Computed values

SrTiO3 (perovskite, 4 f.u. cell, 1 Hf in place of Ti), (111) epilayer, in-plane strain ε∥ = -2%, space group P1, pseudocubic a ≤ b ≤ c; r2SCAN+rVV10 (remark: this method missed its lab check; for one orientation of the dopants; the cell is polar, so this may be a frozen ferroelectric's response; r2SCAN+rVV10 missed a lab check of how strain shifts anatase's soft mode; omits the quantum motion that keeps real SrTiO3 non-polar); soft-mode frequency (E ∥ a): 64 1/cm; b-axis soft-mode frequency: 64 1/cm; soft-mode frequency ωs in the c direction: 139 1/cm; fraction of the a-axis ionic permittivity due to the soft mode: 0.56; fraction of the b-axis ionic permittivity due to the soft mode: 0.58; fractional soft-mode contribution to ε_ion along c: 0.21
otherwise Cl-covered Si(001) with a (2×1) reconstruction, reaction SiH4(g) → SiH3* + H* (dissociative adsorption) at the two atoms of one dimer (bare Si and bare Si), surface supercell of 2.36 nm²; HSE06-D3(BJ)//r2SCAN+rVV10 with a CCSD(T) cluster correction (remark: r2SCAN+rVV10 missed its lab check on barriers); forward reaction barrier from the adsorbed state: 0.36 eV; transition-state energy relative to the separated reactants: -0.16 eV; reverse activation barrier Ea(rev): 2.24 eV